DFT results

Mg4Hf4Sb3As [Amm2] was studied in DFT (r2SCAN), where its mean distance from As to its 9 nearest neighbours equals 2.951 Å. Ba3MgAg3 [P-1] was studied in SG4, where its density of states within about 0.4 eV of the Fermi level equals 0.696 states/eV per atom.